Computed values

| compound | symmetry | system | theory | remark | result | observed |
|---|---|---|---|---|---|---|
| ordered GeS0.25Se0.75 | Pm | neutral selenium antisite on the germanium site (site 3 of 4), 32-atom cell | rVV10 | - | average outward displacement of the defect's nearest neighbors 0.302 Å; maximum displacement of a host atom from its unrelaxed position 0.548 Å | - |
| Al3In3Ga2P6As2 | P1 | - | DFT (r2SCAN) | - | harmonic mean of the directional hole effective masses 0.317 m_0; formation energy referenced to the Cm phases of In3GaP3As and Al3GaP3As 3.840 meV per atom | - |
| ordered Mg0.5Zn0.5O | P3m1 | - | DFT-PBE | - | cell length a 3.298 Å; c lattice constant 10.44 Å; volumetric mass density 4.112 g cm⁻³; mean NN distance 1.996 Å; shortest nearest-neighbor distance 1.983 Å | - |
| RbCuTe | P4/nmm | - | MACE-MPA-0+D3(BJ) (machine-learned potential) | - | ΔE_f -0.46 eV atom⁻¹ | - |
| LuSH | P4/nmm | neutral hydrogen monovacancy, 24-atom cell, from the pure elements | DFT (r2SCAN) | - | defect formation energy 1.27 eV | - |
| Li4CuFeCl8 | C2/m | - | BLYP | doubtful: it includes the strain energy of another functional's geometry | ΔE_f -1.44 eV atom⁻¹ | - |
| InGa3Se3S | P3m1 | - | PBE+D3(BJ) | - | cell length a 3.795 Å; c lattice constant 15.97 Å | - |
| CoAg(11-20) | P-6m2 | 6.7 Å film | DFT-PBEsol | - | E_surf 1.29 J m⁻² | - |
| ThPd2H2 | P6/mmm | (11-20) surface, 4.6 Å film | DFT-PBEsol | - | electronic density of states near the Fermi level (within about 0.2 eV) 0.479 states/eV per atom | - |
| TaSiC2 | P6_3mc | substitutional chromium on the tantalum site, 1 in 8 | DFT-PBEsol | doubtful: it includes the strain energy of another functional's geometry | substitutional energy 0.80 eV | - |
| In2AlN3 | Cmc2_1 | - | DFT-PBEsol | - | calculated E_g (direct) 0.951 eV | - |
| ordered PtGe0.25Si0.75 | P2_1/m | substitutional silver on the platinum site (next to 2 Ge, 4 Pt and 4 Si), 6.25% Ag | DFT-PBEsol | - | electronic density of states near the Fermi level (within about 0.4 eV) 0.277 states/eV per atom | - |
| ZrSSe | P6_3mc | neutral native selenium interstitial, 24-atom cell | GFN1-xTB (tight binding) | - | electronic density of states near the Fermi level (within about 0.4 eV) 0.566 states/eV per atom | - |
| beta-KBiS2(11-20) | - | 8.3 Å film | HSE06@PBE | - | ionization potential 4.98 eV | - |
| KHS(010) | P2_1/m | 9.7 Å film | PBE+D3 | - | electron affinity χ 1.75 eV | - |
| Al6P3As2Sb | C2 | (100) surface, 12.0 Å film | DFT-PBE | - | ionization potential 5.26 eV | - |
| LuLaTe6 | - | 2D slab, under +2.4% of biaxial strain in its plane | rSCAN | doubtful | vacuum work function 5.23 eV | - |
| W2SSe3 | P2/m | sheet, 2 layers | revPBE | - | ionization potential 4.57 eV | - |
| ordered Sn0.5Ge0.5N(010) | Ima2 | 11.7 Å film | SCAN | doubtful: it includes the strain energy of another functional's geometry | E_surf 1.17 J m⁻² | - |
| CsRbMnF6 | F-43m | - | DFT-PBEsol | - | calculated largest energy gap near the Fermi level 2.517 eV; calculated E_LUMO − E_HOMO 2.517 eV | - |
| Ge2Sc2SeTe4(010) | Cm | 8.6 Å film | DFT-PBEsol | - | E_surf 0.29 J m⁻² | - |
| CdI2 | - | substitutional aluminum on the cadmium site in a sheet, under +2.25% of biaxial strain in its plane, 25% Al | DFT (r2SCAN) | - | electron affinity χ 4.31 eV | - |
| zinc-blende GaP | F-43m | (110) surface, 5.8 Å film | DFT-PBE | - | electron affinity χ 4.90 eV | electron affinity 3.45 eV (single crystal, (110) face, cleaved surface, approximate preliminary value, photoemission) |
| 3R-MoSe2 | - | - | r2SCAN+D3(BJ) | - | cell length a 3.305 Å; c lattice constant 19.44 Å | a = 3.292, c = 19.392 Å (3R) |